Computed values

We ran r²SCAN on Sr4Ga2HfWO12 (No. 83) and found that its energy relative to the most stable decomposition products is 5 meV/atom.
When LaY5W4Sb2O24 (No. 3) is calculated with r²SCAN, the energy relative to the most stable decomposition products is 43 meV/atom.
We ran r2SCAN+rVV10 on KSc4Zr4Nb2C9F2 (R-3m) and found that its energy relative to the most stable decomposition products is 46 meV/atom, its E_coh per atom is 6.99 eV/atom and its density of states at the Fermi level is 0.11 per eV per atom.
When Zr2Au2C (P-3m1) is calculated with r²SCAN (remark: with spin-orbit coupling), the energy relative to the most stable decomposition products is 122 meV/atom.
We ran r2SCAN+rVV10 on Cs2Rb2CaIn2As4 (Pccm) and found that its energy relative to the most stable decomposition products is 28 meV/atom.
When La2CeYTi2O10 (No. 6) is calculated with r²SCAN, the energy relative to the most stable decomposition products is 18 meV/atom and the E_coh per atom is 7.03 eV/atom.
We ran r2SCAN+rVV10 on Li2Cr2O7 (P-1) and found that its energy relative to the most stable decomposition products is 16 meV/atom.
We ran HSE06 on PtSc12Ga3O24 (No. 2) and found that its energy relative to the most stable decomposition products is 43 meV/atom.